{"formula": "HfO2(-111) (monoclinic, hydroxylated, 2.3 terminal OH nm⁻² + 2.3 bridging OH nm⁻²)", "case": "surface Hf atom (bonded to 6 O, and to O of the adsorbate; 1.8 Å below the adsorbate-free surface's top heavy atom; one of 2 alike) beside reacted tBuCOOH (split into C5H9O2 (on Hf) and H (on O)), coverage 0.76 per nm²", "xc": "HSE06 ΔSCF on r²SCAN+rVV10 geometries", "remark": "its lab check passed, but had no case like this; other products may be lower; less sure for a transition metal in a compound", "Hf 4f7/2 core-level shift with respect to the substrate line [eV]": 0.12}
{"formula": "α-cristobalite SiO2 (101) with silanol number α_OH = 4.9 nm⁻² (single silanols)", "case": "Hf atom (in C12H29HfO4; bonded to 4 O, and to 2 O of the surface) of reacted Hf(OiPr)4 (turned into C12H29HfO4 (with H from the slab, on O)), coverage 0.61 per nm²", "xc": "HSE06 ΔSCF on r²SCAN+rVV10 geometries", "remark": "not checked against measurements; other products may be lower; less sure for a transition metal in a compound", "core-level Hf 4f7/2 binding-energy shift (relative to Hf bonded to 4 O in gaseous Hf(OiPr)4) [eV]": 0.24}
{"formula": "β-Si3N4(0001) termination carrying 6.0 NH2 + 6.0 NH per nm²", "case": "Hf atom (in C3H12HfN3; bonded to 3 N, and to 2 N of the surface) of the adsorbed product of the step N-Hf(NH2)(NEtMe)2* + NH3 → N-Hf(NH2)2(NEtMe)* + HNEtMe (earlier: Hf(NEtMe)4 binds at N-H and loses NEtMe as HNEtMe, then NH3 replaces the grafted group's NEtMe with NH2, releasing HNEtMe), coverage 0.67 per nm²", "xc": "HSE06 ΔSCF on r²SCAN+rVV10 geometries", "remark": "not checked against measurements; the product may have lower forms; less sure for a transition metal in a compound", "Hf 4f7/2 binding energy minus that of Hf coordinated to 4 N in gas-phase TEMAHf [eV]": -0.79}